Simulation summary

In2 Lu2 S1 (R-3m, rhombohedral) | SevenNet-l3i5 (machine-learned potential) | elastic constant C<sub>44</sub> 3.00 GPa | Poisson's ratio (Voigt–Reuss–Hill average) 0.404 | longitudinal wave speed c<sub>L</sub> in a polycrystal 2.720 km s⁻¹ | polycrystalline shear wave velocity 1.092 km s⁻¹ | Debye characteristic temperature from elastic data 127.1 K
ordered Sr<sub>1.5</sub>Ca<sub>0.5</sub>Bi<sub>3</sub> (C2, monoclinic) | PBEsol | electronic density of states near the Fermi level (within about 0.4 eV) 0.422 states/eV per atom | VRH shear modulus G 17.15 GPa | Young's modulus (Voigt–Reuss–Hill average) 44.85 GPa | largest normal-mode wavenumber at the simulation cell's Brillouin-zone center 154.5 1/cm | ΔH<sub>mix</sub> relative to Ca<sub>2</sub>Bi<sub>3</sub> (Immm) and Sr<sub>2</sub>Bi<sub>3</sub> (Immm) 3.550 meV/atom | Poisson's ratio (Voigt–Reuss–Hill average) 0.308
Al2 Cd1 Se1 Te3 (P1, triclinic) | r²SCAN | calculated E<sub>g</sub> (direct) 2.176 eV
Pd1 Sn1 Te2 (R-3m, rhombohedral) | PBEsol | ΔH<sub>f</sub> -0.28 eV atom⁻¹
VAg (Pmma) | optPBE-vdW | average volume per atom 15.6 Å3/atom
EuGe2-type BaSi<sub>2</sub>, at 0.5 GPa | r2SCAN+D3(BJ) | electronic density of states near the Fermi level (within about 0.2 eV) 0.306 states/eV per atom | mean Fermi velocity ⟨v<sub>F</sub>⟩ 5.817 10⁵ m/s
As2 Ca1 Li4 (R-3m, rhombohedral) | PBEsol | ΔH<sub>f</sub> -0.86 eV atom⁻¹
CaMgZn (I4mm) | PBEsol | bulk modulus B<sub>0</sub> 36 GPa
Ag3 Fr1 S2 (P-3m1, trigonal) | PBEsol | ΔH<sub>f</sub> -0.41 eV atom⁻¹
Mo5 N3 W1 (P3m1, trigonal) | r2SCAN+SOC | average volume per atom 12.0 Å3/atom
Ir1 Mo2 Nb1 (Ama2, orthorhombic) | r²SCAN | calculated energy gap 0.00 eV
LaCoSi3 (I4mm) | r²SCAN | electronic density of states near the Fermi level (within about 0.2 eV) 0.360 states/eV per atom | intraband plasma frequency ω<sub>p</sub> (isotropic average) 3.834 eV | unscreened plasma energy in the basal plane 4.000 eV | intraband plasma energy for polarisation parallel to the c axis 3.480 eV | orientation-averaged ρλ product 17.84 10⁻¹⁶ Ω m² | ρ<sub>0λ</sub> within the basal plane 17.24 10⁻¹⁶ Ω m²